Calculated properties

According to r²SCAN+U, NiPd(BO3)2 (R-3) (temperature: 300) has a 4-phonon to total scattering rate ratio τ$_{4ph}$⁻¹/τ$_{tot}$⁻¹ for heat-carrying modes (phonon BTE, r2SCAN+U, 300 K) of 3.2 %, a mean free path at which the normalized cumulative κ$_{ph}$ reaches 0.5 at 300 K in r²SCAN+U BTE calculations of 82.6 nm and an increase in κ$_L$ for isotopically pure versus natural material at 300 K in r2SCAN+U of 3.3 %. At the r²SCAN+U level, NiPtRh2O6 (R3) (temperature: 300) shows a 4-phonon to total scattering rate ratio τ$_{4ph}$⁻¹/τ$_{tot}$⁻¹ for heat-carrying modes (phonon BTE, r2SCAN+U, 300 K) of 2.2 % and a mean free path at which the normalized cumulative κ$_{ph}$ reaches 0.5 at 300 K in r²SCAN+U BTE calculations of 181.3 nm. According to r²SCAN+U, Mg2Mo3O8 (P63mc) has a 4-phonon to total scattering rate ratio τ$_{4ph}$⁻¹/τ$_{tot}$⁻¹ for heat-carrying modes (phonon BTE, r2SCAN+U, 300 K) of 1.6 %. At the r²SCAN+U level, O$_6$Pt$_2$Ti (Pmn2$_1$, orthorhombic) shows a 4-phonon to total scattering rate ratio τ$_{4ph}$⁻¹/τ$_{tot}$⁻¹ for heat-carrying modes (phonon BTE, r2SCAN+U, 300 K) of 7.0 %. According to r²SCAN+U, FeF4 (C2/c) (temperature: 300) has a 4-phonon to total scattering rate ratio τ$_{4ph}$⁻¹/τ$_{tot}$⁻¹ for heat-carrying modes (phonon BTE, r2SCAN+U, 300 K) of 23.4 % and a mean free path at which the normalized cumulative κ$_{ph}$ reaches 0.5 at 300 K in r²SCAN+U BTE calculations of 5.8 nm. At the r²SCAN+U level, Li6Mg7Ni12Ta2O27 (P-3m1) (temperature: 300) shows a 4-phonon to total scattering rate ratio τ$_{4ph}$⁻¹/τ$_{tot}$⁻¹ for heat-carrying modes (phonon BTE, r2SCAN+U, 300 K) of 3.3 % and a mean free path at which the normalized cumulative κ$_{ph}$ reaches 0.5 at 300 K in r²SCAN+U BTE calculations of 91.8 nm. According to r²SCAN+U, CuO$_2$Pt (Pmna, orthorhombic) (temperature: 300) has a 4-phonon to total scattering rate ratio τ$_{4ph}$⁻¹/τ$_{tot}$⁻¹ for heat-carrying modes (phonon BTE, r2SCAN+U, 300 K) of 13.4 % and a mean free path at which the normalized cumulative κ$_{ph}$ reaches 0.5 at 300 K in r²SCAN+U BTE calculations of 197.3 nm. At the r²SCAN+U level, MgO$_2$V (R$\bar{3}$m, rhombohedral) (temperature: 300) shows a 4-phonon to total scattering rate ratio τ$_{4ph}$⁻¹/τ$_{tot}$⁻¹ for heat-carrying modes (phonon BTE, r2SCAN+U, 300 K) of 15.4 %, a mean free path at which the normalized cumulative κ$_{ph}$ reaches 0.5 at 300 K in r²SCAN+U BTE calculations of 35.4 nm and an increase in κ$_L$ for isotopically pure versus natural material at 300 K in r2SCAN+U of 5.9 %. At the r²SCAN+U level, CuBe2CoO4 (R3m) shows a 4-phonon to total scattering rate ratio τ$_{4ph}$⁻¹/τ$_{tot}$⁻¹ for heat-carrying modes (phonon BTE, r2SCAN+U, 300 K) of 8.3 %. According to r²SCAN+U, Mn3NF3 (Pm-3m) (temperature: 300) has a 4-phonon to total scattering rate ratio τ$_{4ph}$⁻¹/τ$_{tot}$⁻¹ for heat-carrying modes (phonon BTE, r2SCAN+U, 300 K) of 21.3 % and a mean free path at which the normalized cumulative κ$_{ph}$ reaches 0.5 at 300 K in r²SCAN+U BTE calculations of 44.9 nm. At the r²SCAN+U level, Al$_2$MoO$_6$Sc (R$\bar{3}$m, rhombohedral) (temperature: 300, grain: 20) shows a 4-phonon to total scattering rate ratio τ$_{4ph}$⁻¹/τ$_{tot}$⁻¹ for heat-carrying modes (phonon BTE, r2SCAN+U, 300 K) of 11.4 % and a mean free path at which the normalized cumulative κ$_{ph}$ reaches 0.5 at 300 K in r²SCAN+U BTE calculations of 42.5 nm. According to r²SCAN+U+rVV10, CoI$_2$O$_2$Sr$_2$ (I4/mmm, tetragonal) (temperature: 300) has a 4-phonon to total scattering rate ratio τ$_{4ph}$⁻¹/τ$_{tot}$⁻¹ for heat-carrying modes (phonon BTE, r2SCAN+U, 300 K) of 10.6 % and a mean free path at which the normalized cumulative κ$_{ph}$ reaches 0.5 at 300 K in r²SCAN+U BTE calculations of 20.3 nm.